{"compound": "TaNb2C3", "space_group": "Cm", "method": "PBEsol", "E_f [eV atom⁻¹]": -0.55}
{"compound": "monoclinic ordered W0.25Mo0.75S3", "space_group": "Pm, #6", "method": "r²SCAN+rVV10", "remark": "doubtful: it includes the strain energy of another functional's geometry", "E_f [eV atom⁻¹]": -0.37}
{"compound": "InGa3Sb4", "space_group": "Pm", "method": "PET-MAD-S 1.6 (machine-learned potential)", "E_f [eV atom⁻¹]": -0.21}
{"compound": "Zr2TaCo2Si3", "space_group": "Cmc21", "method": "PET-OMat-S (machine-learned potential)", "E_f [eV atom⁻¹]": -0.79}
{"compound": "WC-type NbN", "lab value": "NbN (phase not stated): formation enthalpy -59 kcal/mol (298 K)", "method": "LDA", "remark": "doubtful: it includes the strain energy of another functional's geometry", "E_f [eV atom⁻¹]": -1.58}
{"compound": "Cr3Ge", "space_group": "Pm-3m", "method": "PBEsol", "E_f [eV atom⁻¹]": 0.12}
{"compound": "trigonal PbSnCO", "space_group": "P3m1, #156", "method": "LDA", "remark": "doubtful: it includes the strain energy of another functional's geometry", "E_f [eV atom⁻¹]": 0.03}
{"compound": "trigonal Ga4GeTe7", "space_group": "P-3m1, #164", "method": "rev-vdW-DF2", "E_f [eV atom⁻¹]": -0.16}
{"compound": "CeLaFe2Ge2", "space_group": "P4mm", "method": "PET-OMat-S (machine-learned potential)", "E_f [eV atom⁻¹]": -0.50}
{"compound": "hexagonal Ta5HfN6", "space_group": "P-62m, #189", "method": "SevenNet-l3i5 (machine-learned potential)", "E_f [eV atom⁻¹]": -1.25}
{"compound": "monoclinic Mn6PtNi5", "space_group": "P2/m, #10", "method": "PBEsol", "remark": "doubtful: it includes the strain energy of another functional's geometry", "E_f [eV atom⁻¹]": -0.10}
{"compound": "rhombohedral ordered ScIn0.5Al0.5O3", "space_group": "R3, #146", "system": "R3 configuration, 54% heteroatomic pairs", "method": "SevenNet-l3i5 (machine-learned potential)", "E_f [eV atom⁻¹]": -2.85}
{"compound": "InGa2AlO6", "space_group": "R3", "system": "R3 order with 50% unlike pairs", "method": "PBEsol+D3", "remark": "doubtful: it includes the strain energy of another functional's geometry", "E_f [eV atom⁻¹]": -2.19}
{"compound": "orthorhombic LaNbSi2", "space_group": "Pmn21, #31", "method": "PET-MAD-S 1.6 (machine-learned potential)", "E_f [eV atom⁻¹]": -0.62}
{"compound": "orthorhombic PbZnSeTe", "space_group": "Fmmm, #69", "method": "revPBE", "E_f [eV atom⁻¹]": -0.10}
{"compound": "BaSc2SnO6", "space_group": "R32", "method": "SevenNet-l3i5 (machine-learned potential)", "E_f [eV atom⁻¹]": -2.64}
{"compound": "hexagonal TaN", "space_group": "P63mc, #186", "lab value": "TaN (phase not stated): formation enthalpy -58.2 kcal/mol, or -1.26 eV/atom (298 K)", "method": "PBE", "remark": "doubtful: it includes the strain energy of another functional's geometry", "E_f [eV atom⁻¹]": -0.73}
{"compound": "rhombohedral HfTa2MoC4", "space_group": "R3m, #160", "method": "r²SCAN+rVV10", "remark": "doubtful: it includes the strain energy of another functional's geometry", "E_f [eV atom⁻¹]": -0.67}
{"compound": "rhombohedral Co3Cu3Al2", "space_group": "R-3m, #166", "method": "PET-OMat-S (machine-learned potential)", "E_f [eV atom⁻¹]": -0.12}
{"compound": "tetragonal Fe9PtNi2", "space_group": "P4/mmm, #123", "method": "PBE", "remark": "doubtful: it includes the strain energy of another functional's geometry", "E_f [eV atom⁻¹]": -0.01}
{"compound": "orthorhombic GeHfCSn", "space_group": "Pmm2, #25", "method": "PBEsol", "remark": "doubtful: it includes the strain energy of another functional's geometry", "E_f [eV atom⁻¹]": 0.37}
{"compound": "CuAsO2", "space_group": "P4mm", "method": "PBE", "remark": "doubtful: it relaxed to a cell whose proportions differ from the given one's by over 8%", "E_f [eV atom⁻¹]": -0.46}
{"compound": "CuMg", "space_group": "Pm-3m", "method": "AM05", "E_f [eV atom⁻¹]": -0.05}
{"compound": "tetragonal BaCuRuAs2", "space_group": "I-4m2, #119", "method": "PBE", "E_f [eV atom⁻¹]": -0.49}